First-principles data

orthorhombic AgPS (Pnma, no. 62) by r2SCAN → bulk elastic modulus 60 GPa
cubic Be2IrCo (Fm-3m, no. 225) by r2SCAN → mean atomic volume 10 Å³/atom